[PBEsol] NbPd5Si [No. 65]: theoretical bandgap energy = 0.00 eV
[HSE06] cubic trisilicon tetranitride, niobium replacing silicon (6-fold site), Nb doping level: 16.7% (remark: doubtful: a hybrid seldom loses a moment, so this one has probably kept a false state from its start): theoretical maximum gap around the Fermi energy = 1.376 eV, theoretical E_LUMO − E_HOMO = 0.000 eV, M_tot per cell = 0.111 μB, largest atomic spin magnetic moment = 0.082 μB [lab value: undoped Si3N4 (c (cubic), Fd-3m): band gap = 4.8 eV]
[N12] cubic monocalcium silicate perovskite [No. 221], hafnium replacing calcium, 1 out of 8 (remark: doubtful: the moment doesn't fit the electron count, so bands are partly filled on this k-mesh): M_tot per cell = 1.509 μB, largest atomic spin magnetic moment = 0.902 μB
[PBEsol] BaSb2P [C2/m], Rb substituting for Ba, 1 in 8: mean density of states in a window of roughly ±0.4 eV centred on EF = 0.300 states/eV per atom
[PBEsol] Na2Mn3Cl8 [No. 166], fluorine replacing chlorine (3-fold site), 1 out of 16: lattice constant a = 7.265 angstrom, unit cell dimension c = 19.63 angstrom, mean dopant-site bond length (CN = 3) = 2.187 angstrom, relative variation of the volume per atom = -1.403 %
[r2SCAN] Rh2NiZn3 [No. 164]: lattice constant a = 4.165 angstrom, unit cell dimension c = 10.20 angstrom, density = 9.982 g cm⁻³, mean nearest-neighbour distance = 2.523 angstrom, smallest interatomic separation = 2.514 angstrom
[r2SCAN] NaLiInGaS4 [No. 82]: atomic volume = 23.5 Å³ per atom
[vdW-DF2] W2SSe3 [P3m1], neutral W vacancy (site 1 of 4), 48-atom cell, from the pure elements (remark: doubtful: it includes the strain energy of another functional's geometry): E_form = 3.23 eV
[MACE-MPA-0 (machine-learned potential)] YSc2Pd4In [No. 166], (10-10) slab, 4.0-Å-thick slab: E_surf = 1.12 J/m²
[MS-PBEl] In6Se3S2 [No. 12]: mean density of states in a window of roughly ±0.4 eV centred on EF = 0.206 states/eV per atom
[DD-RSH-CAM] BaCF [No. 12]: theoretical maximum gap around the Fermi energy = 6.624 eV, theoretical E_LUMO − E_HOMO = 6.624 eV
[r2SCAN+rVV10] Ag3PO4 [R3c]: theoretical maximum gap around the Fermi energy = 0.882 eV, theoretical E_LUMO − E_HOMO = 0.882 eV
[PBEsol] MgZn3W4O16 [No. 3], neutral zinc-on-tungsten antisite defect (site 1 of 3), supercell of 24 atoms: M_tot per cell = 4 μB, largest atomic spin magnetic moment = 0.751 μB
[MEAM (force field)] V5Ni [No. 65]: atomic volume = 13.2 Å³ per atom
[r2SCAN+SOC] Hf3TiPd2 [No. 99], (110) slab, 9.1-Å-thick slab: work function = 3.94 eV
[r2SCAN] InGa5As3Sb3 [No. 6], neutral antimony monovacancy (next to 4 Ga), 24-atom simulation cell, with respect to the elemental phases (remark: doubtful): E_form = 2.85 eV